DFT results

formula, case, method, remark, "q(E_F = E_VBM), 4H-SiC [e]", lowest-formation-energy charge state at the 4H-SiC conduction band minimum [e]
O on C's site with added H near the interface of nitrided SiO2 on the polar faces of 4H-SiC, "0.9 Å into the 4H-SiC from interface 1, the Si face, (0001), of 4H-SiC against nitrided SiO2", DFT-r2SCAN, one site in one model; shallow levels aren't counted, 3, -1